Calculated properties

ordered GaSe0.5S0.5 [P-6m2, #187]
functional: LDA
formation energy per atom: -0.66 eV atom⁻¹